First-principles data

We ran r2SCAN on Na<sub>2</sub>GeIr<sub>2</sub>S<sub>6</sub> (space group C2/m) and found that its conduction-band density-of-states effective mass is 2.6 m₀, its 300 K effective density of conduction-band states N<sub>C</sub> is 1.1e+20 cm^-3, its CB1–CB2 separation is 0.46 eV, its effective mass (holes) is 2.5 m₀, its valence-band density-of-states effective mass is 4.6 m₀ and its N<sub>v</sub> at 300 K is 2.5e+20 cm^-3.

We ran r2SCAN+rVV10 on C<sub>18</sub>H<sub>24</sub>N<sub>10</sub>O<sub>12</sub>Zn (space group P-1) and found that its N 2p electron count per atom (filled states) is 3.3, its centroid of the occupied N 2p PDOS (E<sub>VBM</sub> = 0) is -5.16 eV, its H 1s electron count per atom (filled states) is 0.5 and its centroid of the occupied H 1s PDOS (E<sub>VBM</sub> = 0) is -6.31 eV.

We ran r2SCAN on Na<sub>4</sub>MgH<sub>6</sub> (space group Cc) and found that its average atomic basin volume of sodium from Bader analysis is 10.5 Å³, its average atomic basin volume of magnesium from Bader analysis is 6.7 Å³ and its average atomic basin volume of hydrogen from Bader analysis is 18.5 Å³.

When cesium magnesium hexacyanoferrate(II) (space group Fm-3m) is calculated with r2SCAN, the E above hull is 0.0 meV per atom, the cohesive energy is 5.55 eV per atom and the density is 2.98 g/cc.

We ran r2SCAN on CrFeCoSi (space group F-43m) and found that its calculated bandgap energy is 0.00 eV.

When Sn6NbOF15 (space group Cc) is calculated with r2SCAN, the O quadrupolar coupling magnitude is 1.71 MHz and the highest ν<sub>NQR</sub>(O) is 0.465 MHz.

We ran r2SCAN+rVV10 on C<sub>12</sub>H<sub>20</sub>MnN<sub>6</sub>O<sub>8</sub>S<sub>2</sub> (space group C2/m) and found that its saturation magnetization is 0.11 T.

When Zr<sub>4</sub>C<sub>2</sub>TeSe (space group P-6m2) is calculated with r2SCAN, the shortest Zr–C bond length is 2.35 angstrom, the shortest Zr–Se bond length is 2.81 angstrom and the shortest Zr–Te bond length is 2.96 angstrom.

We ran r2SCAN on Ba<sub>2</sub>RuOF<sub>6</sub> (space group Cc) and found that its O quadrupolar coupling magnitude is 2.59 MHz and its highest ν<sub>NQR</sub>(O) is 0.776 MHz.

When Hf<sub>3</sub>Ir<sub>2</sub>Ga<sub>3</sub> (space group P-62m) is calculated with r2SCAN, the ε<sub>1</sub> at 633 nm is -0.43 and the optical dielectric constant (imaginary part, 633 nm) is 22.

We ran r2SCAN on Ta14VW (space group Cmmm) and found that its magnetic moment per atom is 0.00 Bohr magnetons per atom.

We ran r2SCAN+U on Cu<sub>2</sub>CoFe<sub>3</sub>(PO<sub>4</sub>)<sub>6</sub> (space group P1) and found that its density of states at the Fermi level is 0.21 per eV per atom.

We ran r2SCAN on SrNiPdGa<sub>5</sub> (space group Imm2) and found that its calculated bandgap energy is 0.00 eV.

We ran r2SCAN on NaErP<sub>2</sub>S<sub>6</sub> (space group P-1) and found that its shortest P–S bond length is 2.01 angstrom, its shortest Er–S bond length is 2.75 angstrom and its shortest Na–S bond length is 2.86 angstrom.

When Ti<sub>4</sub>WZn<sub>3</sub> (space group P4/mmm) is calculated with r2SCAN, the magnetic moment per atom is 0.00 Bohr magnetons per atom.

We ran r2SCAN on Sm<sub>3</sub>Ru (space group Pnma) and found that its interband contribution to ε<sub>2</sub> at 3 eV is 16 and its interband contribution to ε<sub>2</sub> at 5 eV is 4.8.